Computed values

At the DFT-r2SCAN level, AlZn₂NaSe₄ (space group I4̄2m) shows a harmonic average of the effective mass of holes over crystal directions of 0.443 m_e, an arithmetic mean of the Voigt and Reuss shear moduli of 18.16 GPa, a Young's modulus (Voigt–Reuss–Hill average) of 48.83 GPa, a C11 of 72.79 GPa and a C12 of 42.30 GPa. According to MS1, BeRb₄AsP (space group Cm) (remark: doubtful) has a harmonic average of the effective mass of holes over crystal directions of 2.089 m_e. According to optB88-vdW, Al2GeSe (space group I-42d) has a harmonic average of the effective mass of holes over crystal directions of 0.563 m_e. According to r2SCAN+D3(BJ), CS₂ (space group R3̄m) has a harmonic average of the effective mass of holes over crystal directions of 1.032 m_e, a C11 of 10.15 GPa, a C12 of 6.01 GPa, a C13 of -0.04 GPa and a C33 of 26.55 GPa. According to mBEEF, PbCdF4 (space group P4/mmm) (at 5 GPa) has a harmonic average of the effective mass of holes over crystal directions of 2.354 m_e. According to DFT-r2SCAN, Hg₃Cd₅S₈ (space group P3m1) ((112̄0)-plane biaxial strain: +0.8%) has a harmonic average of the effective mass of holes over crystal directions of 0.314 m_e, a strain-induced change in total energy of 0.676 meV/atom and a mean in-plane normal stress in the tension-positive convention of 0.618 GPa. According to DFT-PBEsol, lapieite (NiCuSbS₃) ((001)-plane biaxial strain: -1%) (remark: doubtful: the gap is so narrow that the bands may be inverted) has a harmonic average of the effective mass of holes over crystal directions of 0.584 m_e. At the DFT-PBEsol level, Li₂Si₃O₇ (space group Pbcm) (uniaxial strain ε = +1.6% along [100]) (remark: doubtful) shows a harmonic average of the effective mass of holes over crystal directions of 4.233 m_e. According to vdW-DF-cx, N (space group Immm) (external pressure of 3 GPa) (remark: doubtful) has a harmonic average of the effective mass of holes over crystal directions of 3.640 m_e. According to vdW-DF-cx, C₂₄H₁₆F₄I₂N₂ (space group P1̄) (uniaxial strain ε = +2.4% along [010]) (remark: doubtful) has a harmonic average of the effective mass of holes over crystal directions of 3.557 m_e. At the DFT-r2SCAN level, Gd2S3-type Y₂O₃ (+1.6% (001) biaxial strain, out-of-plane dimension fixed) (remark: doubtful) shows a harmonic average of the effective mass of holes over crystal directions of 1.376 m_e. According to DFT-r2SCAN, Nb₄NaK₃O₁₂ (space group Im3̄m) ((111)-plane biaxial strain: -2.4%) (remark: doubtful) has a harmonic average of the effective mass of holes over crystal directions of 1.476 m_e. According to DFT-r2SCAN, Bi₂CaO₆ (space group P3̄1m) (+1% (101̄0) biaxial strain, out-of-plane dimension fixed) has a harmonic average of the effective mass of holes over crystal directions of 3.686 m_e, a strain-induced change in total energy of 1.400 meV/atom and a mean in-plane normal stress in the tension-positive convention of 1.887 GPa. At the rVV10 level, C₈H₄N₂ (space group P2₁/c) (external pressure of 1.5 GPa) shows a harmonic average of the effective mass of holes over crystal directions of 1.411 m_e. According to DFT-r2SCAN, InAuGeSe₂S₂ (space group C2) (+1.6% axial strain along [100] at fixed cross-section) (remark: doubtful) has a harmonic average of the effective mass of holes over crystal directions of 1.256 m_e. At the r2SCAN+rVV10 level, MnMgCl₄ (space group P2/m) (remark: doubtful) shows a harmonic average of the effective mass of holes over crystal directions of 1.741 m_e.